First-principles data

Task: estimate the r2SCAN meta-GGA result for Sc2ReTc3 [P63/mmc].
Answer: shear modulus μ 42 GPa and modulus of elasticity 119 GPa

Q: What does r2SCAN+rVV10 give for Na3Cu3SeS2 [Cmcm]?
A: The shear modulus μ is 29 GPa and the modulus of elasticity is 72 GPa.

Task: estimate the r2SCAN meta-GGA result for PaTcGe [Pnma].
Answer: shear modulus μ 66 GPa and modulus of elasticity 172 GPa

Task: estimate the r2SCAN+U result for 9R-BaMnO3.
Answer: shear modulus μ 68 GPa and modulus of elasticity 170 GPa

Q: What does r2SCAN meta-GGA give for Ti2MoB [Cmcm]?
A: The shear modulus μ is 58 GPa and the modulus of elasticity is 157 GPa.

Task: estimate the r2SCAN meta-GGA result for Pb3Ti4SnW4O24 [P1].
Answer: shear modulus μ 57 GPa and modulus of elasticity 147 GPa

Task: estimate the r2SCAN meta-GGA result for Cr3Al2Ge4 [C2].
Answer: shear modulus μ 95 GPa and modulus of elasticity 214 GPa

Q: What does r2SCAN meta-GGA give for Re2IrB6 [Cmcm]?
A: The shear modulus μ is 242 GPa and the modulus of elasticity is 586 GPa.

Task: estimate the r2SCAN meta-GGA result for Fr4SeCl2 [Cmmm].
Answer: shear modulus μ 3 GPa and modulus of elasticity 9 GPa

Task: estimate the r2SCAN meta-GGA result for Sc2B3O [R-3m].
Answer: shear modulus μ 100 GPa and modulus of elasticity 234 GPa

Q: What does r2SCAN+U give for rutile-type FeO2?
A: The shear modulus μ is 68 GPa and the modulus of elasticity is 177 GPa.

Q: What does r2SCAN meta-GGA give for ordered Zr0.2Ti0.8C [R-3m]?
A: The shear modulus μ is 182 GPa and the modulus of elasticity is 440 GPa.

Q: What does r2SCAN+rVV10 give for Bi3As [R-3m]?
A: The shear modulus μ is 18 GPa and the modulus of elasticity is 45 GPa.

Q: What does r2SCAN meta-GGA give for Fe3Al2B2 [Cmmm]?
A: The shear modulus μ is 123 GPa and the modulus of elasticity is 298 GPa.

Q: What does r2SCAN meta-GGA give for La2SnO [P4/nmm]?
A: The shear modulus μ is 31 GPa and the modulus of elasticity is 81 GPa.

Q: What does r2SCAN meta-GGA give for Ra2SiO4 [Pnma]?
A: The shear modulus μ is 37 GPa and the modulus of elasticity is 95 GPa.